When the Al(100) surface carrying 18.9 adsorbed sulfur atoms per nm², with no termination before adsorption (1.27 nm² surface cell) is calculated with r2SCAN+rVV10 (remark: a rebuilt layer, which a real surface needn't reach; from a provisional projection), the average ICOHP of the intact Al–Al back bonds before surface modification, for a lifted surface Al that binds 4 added S is -2.58 eV and the average ICOHP per intact back bond to Al on the modified surface (raised surface Al coordinated by 4 added S) is -0.39 eV.